Within r2SCAN+U, F7FeLi4 (space group F-43m, cubic) is found to have a density of 2.54 g/cm^3 and an energy relative to competing phases of 21 meV atom⁻¹. Within r²SCAN, BCeRh2Ru (space group P4/mmm, tetragonal) is found to have a V/N of 14.8 A^3/atom. Li2CrF4 (space group C2/m) was studied in r2SCAN+U, where its maximum on-site magnetic moment equals 2.84 Bohr magnetons, its net magnetization equals 0.00 T and its FM stabilisation energy against the most favourable competing order equals -276 meV per magnetic atom. AsHfPt5 (space group P4/mmm, tetragonal) was studied in r²SCAN, where its V/N equals 16.5 A^3/atom. F2GdH2N (space group P21/m, monoclinic) was studied in r2SCAN+rVV10, where its enthalpy of formation equals -2.35 eV per atom. Gd2Pd5S8 (space group P-4m2) was studied in r²SCAN, where its density equals 6.22 g/cm^3, its energy relative to competing phases equals 21 meV atom⁻¹ and its atomization energy per atom equals 4.55 eV per atom. Within r²SCAN, CsPtBi (space group P213) is found to have a V/N of 35.1 A^3/atom. Within r2SCAN+U, FeO4P (space group P-1, triclinic) is found to have a magnetic moment per atom of 0.00 μB per atom.